Within DFT-LDA, Y/Mo co-substituted anatase TiO2 with 2 Y and 1 Mo on the Ti sublattice per 16 f.u. (lowest arrangement found, stress-free, space group P1, the ideal anatase cell's axes a ≤ b, single domain at 0 K and fixed strain) (remark: the same calculation in r2SCAN+rVV10 missed its lab check; the cell is polar, so this may be a frozen ferroelectric's response) is found to have a lowest principal static dielectric constant of 24.4, an intermediate principal static relative permittivity of 49.3 and a largest principal component of the total (electronic + ionic) static dielectric tensor of 51.3.